crystal	case	method	remark	out-of-plane distance from the centre plane of the sheet [Å]
one W atom on free-standing graphene with a four-atom hole (one C and its three neighbours) whose 6 rim atoms each carry one H	where it lands	r²SCAN+rVV10	this method missed its lab check	1.34